Task: estimate the PET-MAD-S 1.6 (machine-learned potential) result for W3VN4 (Pm).
Answer: minimum optical phonon frequency ω_min at the Γ point (imaginary modes negative) 120.0 cm⁻¹

Task: estimate the HSE06 result for Sc3Ni6ZnIn2 (Immm).
Answer: ΔEf -0.47 eV atom⁻¹

Q: What does PBEsol give for CoNi2 (I4/mmm) ((001)-plane biaxial strain: +0.5%)?
A: The calculated bandgap energy is 0.00 eV.

Task: estimate the PBEsol result for V8Rh (I4/mmm) (+2.4% [001] uniaxial strain, lateral dimensions fixed).
Answer: minimum optical phonon frequency ω_min at the Γ point (imaginary modes negative) 141.4 cm⁻¹

Task: estimate the LDA result for Ti3InB (Pm-3m).
Answer: ΔEf -0.43 eV atom⁻¹

Task: estimate the HSE06 result for Sr2PdAg (R3m).
Answer: θD from the mean sound velocity 136.5 K

Q: What does r2SCAN give for Sc2CdO4 (R3m)?
A: The orientationally averaged effective hole mass (harmonic average) is 1.658 m_0.

Q: What does PET-MAD-S 1.6 (machine-learned potential) give for MgIn2Se4 (I-42m) ((110)-plane biaxial strain: +1.6%)?
A: The minimum optical phonon frequency ω_min at the Γ point (imaginary modes negative) is 65.46 cm⁻¹.